{"compound": "Ni₄CaO₈", "space_group": "F-43m", "system": "treated as non-magnetic", "method": "DFT-r2SCAN", "density [g/cm³]": 4.72, "cohesive energy [eV/atom]": 4.55, "states at Fermi level [per eV per atom]": 1.106}
{"compound": "ScPdTe₃", "space_group": "Cm", "method": "r²SCAN+rVV10", "density [g/cm³]": 6.68, "energy above competing phases [meV/atom]": 22, "cohesive energy [eV/atom]": 4.11, "states at Fermi level [per eV per atom]": 0.26}
{"compound": "GeN", "space_group": "Pbca", "method": "DFT-r2SCAN", "density [g/cm³]": 5.19, "energy above competing phases [meV/atom]": 91, "cohesive energy [eV/atom]": 4.39}
{"compound": "ScNd₂Ge₂", "space_group": "P4/mbm", "method": "DFT-r2SCAN", "density [g/cm³]": 6.41, "energy above competing phases [meV/atom]": 34, "states at Fermi level [per eV per atom]": 0.55}
{"compound": "BiMgLi₃Te", "space_group": "R3m", "method": "r²SCAN+rVV10", "density [g/cm³]": 4.33, "energy above competing phases [meV/atom]": 20, "cohesive energy [eV/atom]": 2.79}
{"compound": "Mo₅Se₈", "space_group": "R3m", "method": "r²SCAN+rVV10", "density [g/cm³]": 6.53, "cohesive energy [eV/atom]": 4.38, "states at Fermi level [per eV per atom]": 0.433}
{"compound": "NiVC", "space_group": "Cmcm", "method": "DFT-r2SCAN", "density [g/cm³]": 7.42, "energy above competing phases [meV/atom]": 390, "cohesive energy [eV/atom]": 5.66, "states at Fermi level [per eV per atom]": 0.68}
{"compound": "NbO(SeO3)F", "space_group": "P21/c", "method": "r²SCAN+rVV10", "density [g/cm³]": 4.19, "energy above competing phases [meV/atom]": 0, "cohesive energy [eV/atom]": 5.21}
{"compound": "IrTa₂Si", "space_group": "P4₂/n", "method": "DFT-r2SCAN", "density [g/cm³]": 15.34, "energy above competing phases [meV/atom]": 83, "cohesive energy [eV/atom]": 7.59, "states at Fermi level [per eV per atom]": 0.40}
{"compound": "HfAu₂O₅", "space_group": "P1", "method": "DFT-r2SCAN", "density [g/cm³]": 9.96, "energy above competing phases [meV/atom]": 33, "cohesive energy [eV/atom]": 4.91}
{"compound": "BiAu₇Cr", "space_group": "C2/m", "method": "DFT-r2SCAN", "density [g/cm³]": 15.58, "energy above competing phases [meV/atom]": 21, "cohesive energy [eV/atom]": 3.33, "states at Fermi level [per eV per atom]": 0.31}
{"compound": "SrCaSc2O5", "space_group": "C2/m", "method": "DFT-r2SCAN", "density [g/cm³]": 4.29, "energy above competing phases [meV/atom]": 26, "cohesive energy [eV/atom]": 6.43}
{"compound": "kullerudite (nickel diselenide)", "experiment": "density 6.72 g/cm³ (kullerudite, calculated from X-ray cell)", "method": "DFT-r2SCAN", "density [g/cm³]": 6.43, "energy above competing phases [meV/atom]": -32, "cohesive energy [eV/atom]": 3.56}
{"compound": "MoAu3P2", "space_group": "P21", "method": "r²SCAN+rVV10", "density [g/cm³]": 12.73, "energy above competing phases [meV/atom]": 70, "cohesive energy [eV/atom]": 4.31, "states at Fermi level [per eV per atom]": 0.29}
{"compound": "germanium nitride (Ge₃N₄)", "space_group": "Cmmm", "experiment": "Ge3N4 (rhombohedral, R-3): density 5.29 g/cm³ (X-ray)", "method": "DFT-r2SCAN", "density [g/cm³]": 6.30, "energy above competing phases [meV/atom]": 229, "cohesive energy [eV/atom]": 4.33}
{"compound": "BiGeTe₃", "space_group": "P-31c", "method": "r²SCAN+rVV10", "density [g/cm³]": 6.51, "energy above competing phases [meV/atom]": -30, "cohesive energy [eV/atom]": 3.02}
{"compound": "Ni₂NbTi", "space_group": "P3m1", "method": "DFT-r2SCAN", "density [g/cm³]": 7.84, "energy above competing phases [meV/atom]": 50, "cohesive energy [eV/atom]": 5.39, "states at Fermi level [per eV per atom]": 0.82}
{"compound": "Al₆Be₂O₁₁", "space_group": "P-1", "method": "DFT-r2SCAN", "density [g/cm³]": 3.75, "energy above competing phases [meV/atom]": 79, "cohesive energy [eV/atom]": 6.35}
{"compound": "niobium(III) oxide (Nb₂O₃)", "space_group": "Pbcn", "system": "treated as non-magnetic", "method": "DFT-r2SCAN", "density [g/cm³]": 7.04, "cohesive energy [eV/atom]": 6.84, "states at Fermi level [per eV per atom]": 0.203}
{"compound": "Ta₁₂O₁₁", "space_group": "I4/mmm", "method": "DFT-r2SCAN", "density [g/cm³]": 13.22, "energy above competing phases [meV/atom]": 84, "cohesive energy [eV/atom]": 7.52, "states at Fermi level [per eV per atom]": 0.27}
{"compound": "Bi₈Sm₁₃Na₁₉O₄₀", "space_group": "P1", "method": "r²SCAN+rVV10", "density [g/cm³]": 6.54, "energy above competing phases [meV/atom]": 37}
{"compound": "Ti₃Fe₂N₃", "space_group": "I4/mmm", "method": "DFT-r2SCAN", "density [g/cm³]": 6.04, "energy above competing phases [meV/atom]": 59, "cohesive energy [eV/atom]": 6.12, "states at Fermi level [per eV per atom]": 0.38}
{"compound": "Cu2AgIn3", "space_group": "P31m", "method": "DFT-r2SCAN", "density [g/cm³]": 8.34, "energy above competing phases [meV/atom]": 36, "cohesive energy [eV/atom]": 3.00, "states at Fermi level [per eV per atom]": 0.30}
{"compound": "HfMo2Mn", "space_group": "Cm", "method": "DFT-r2SCAN", "density [g/cm³]": 10.70, "energy above competing phases [meV/atom]": 123, "cohesive energy [eV/atom]": 5.22, "states at Fermi level [per eV per atom]": 0.78}
{"compound": "WSb₂F", "space_group": "P4/nmm", "method": "r²SCAN+rVV10", "density [g/cm³]": 9.51, "energy above competing phases [meV/atom]": 709, "cohesive energy [eV/atom]": 3.86, "states at Fermi level [per eV per atom]": 0.63}
{"compound": "RuNiZnO₄", "space_group": "Imm2", "method": "r²SCAN+U", "density [g/cm³]": 6.42, "energy above competing phases [meV/atom]": 16, "states at Fermi level [per eV per atom]": 0.08}
{"compound": "cuprous ferrite (CuFeO₂)", "space_group": "R-3", "experiment": "CuFeO2 (delafossite, R-3m): density 5.52 g/cm³ (calculated from cell of artificial material, X-ray density)", "method": "r²SCAN+U", "density [g/cm³]": 4.09, "energy above competing phases [meV/atom]": 183}
{"compound": "Ti₅Sc₇Mg₆S₂₄", "space_group": "P-3m1", "method": "DFT-r2SCAN", "density [g/cm³]": 2.79, "energy above competing phases [meV/atom]": 30, "cohesive energy [eV/atom]": 5.02, "states at Fermi level [per eV per atom]": 0.19}
{"compound": "YFe10Ge2", "space_group": "Immm", "method": "DFT-r2SCAN", "density [g/cm³]": 7.54, "energy above competing phases [meV/atom]": 69, "cohesive energy [eV/atom]": 4.62, "states at Fermi level [per eV per atom]": 0.50}
{"compound": "MgBeO2", "space_group": "I-42d", "method": "DFT-r2SCAN", "density [g/cm³]": 3.00, "energy above competing phases [meV/atom]": 150, "cohesive energy [eV/atom]": 5.62}
{"compound": "LuFe3", "space_group": "R-3m", "method": "DFT-r2SCAN", "density [g/cm³]": 9.45, "energy above competing phases [meV/atom]": 23, "cohesive energy [eV/atom]": 4.63, "states at Fermi level [per eV per atom]": 0.51}
{"compound": "zinc-blende beryllium oxide", "experiment": "BeO (P63mc): density 3000 kg/m³ (300 K), cohesive energy 1183.1 kJ/mol (298.15 K, enthalpy of atomisation at 298 K)", "method": "DFT-r2SCAN", "density [g/cm³]": 3.04, "cohesive energy [eV/atom]": 6.29}